First-principles data

BaNiCuAs<sub>2</sub> (#119) by DFT-r2SCAN -> Ba 5d partial density of states at the Fermi level per eV per Ba atom 0.41, Ni 3d partial density of states at the Fermi level per eV per Ni atom 0.85, Cu 3d partial density of states at the Fermi level per eV per Cu atom 0.20, As 4s partial density of states at the Fermi level per eV per As atom 0.033, As 4p partial density of states at the Fermi level per eV per As atom 0.57